Simulation summary

| Crystal | Case | Theory | Remark | ¹⁷O quadrupolar coupling constant C_Q [MHz] |
|---|---|---|---|---|
| amorphous InGaZnO4 | O atom (bonded to 1 Ga and 3 Zn; 3.15 Å from the defect) at an O vacancy (charge 0; the missing O was bonded to 3 In and 1 Zn; nearest metals In at 1.7 Å, Zn at 1.7 Å, In at 2.3 Å, In at 2.6 Å and Ga at 3.6 Å) | LAK on r2SCAN geometries | such values missed their lab check; a learned potential made the glass | -2.84 |